First-principles data

| Formula | Space group | Theory | Formation energy [eV/atom] |
|---|---|---|---|
| FeCrB | Fmmm | PET-OMat-S (machine-learned potential) | -0.32 |